Calculated properties

Crystal, Space group, Functional, Remark, Result
trigonal WPtCaO6, P312, PBEsol, -, hole effective mass (harmonic mean over directions) 2.139 m0; Voigt–Reuss–Hill shear modulus 43.28 GPa; Young's modulus E in the Hill approximation 114.3 GPa; elastic stiffness coefficient c11 206.7 GPa; elastic stiffness coefficient c12 108.4 GPa
InGa4As5, I-4, r²SCAN, -, hole effective mass (harmonic mean over directions) 0.101 m0
rhombohedral InScNa2Cl6, R3, WC, -, hole effective mass (harmonic mean over directions) 3.168 m0
monoclinic ordered In0.5Al0.5BN2, Pm, PBEsol, -, hole effective mass (harmonic mean over directions) 0.667 m0; Voigt–Reuss–Hill shear modulus 125.8 GPa; Young's modulus E in the Hill approximation 320.5 GPa; νH 0.275; polycrystalline longitudinal sound velocity 8.928 km/s
Li6NCl3, P-3m1, PBEsol, -, hole effective mass (harmonic mean over directions) 1.142 m0; Voigt–Reuss–Hill shear modulus 27.61 GPa; Young's modulus E in the Hill approximation 66.96 GPa; elastic stiffness coefficient c11 82.23 GPa; elastic stiffness coefficient c12 23.28 GPa
CaZn3SeTe3, R3m, LDA, -, hole effective mass (harmonic mean over directions) 0.338 m0
orthorhombic ordered Al0.75In0.25O, Amm2, PBEsol, -, hole effective mass (harmonic mean over directions) 0.955 m0; max. Γ phonon freq. (computed cell) 700.4 cm-1
tetragonal LuGe2NbO8, I-4, rMS-RPBEl, doubtful, hole effective mass (harmonic mean over directions) 1.576 m0
cubic GaYF6, Fm-3m, PBEsol, doubtful, hole effective mass (harmonic mean over directions) 3.785 m0
SnZn4Te5, Imm2, PBEsol, doubtful, hole effective mass (harmonic mean over directions) 0.485 m0
monoclinic LuBS3, C2/m, r²SCAN+D3(BJ)-ATM+SOC, -, hole effective mass (harmonic mean over directions) 0.722 m0
trigonal BiCdKCl6, P312, HSE06, doubtful, hole effective mass (harmonic mean over directions) 6.599 m0